DFT results

With r2SCAN, we obtain for Sc3Ru3SiP2 (P-62m) a modulus of elasticity in shear of 107 GPa and an E of 268 GPa.
With r²SCAN+rVV10, we obtain for La1 S3 Sb1 (Pnma, orthorhombic) a modulus of elasticity in shear of 31 GPa and an E of 80 GPa.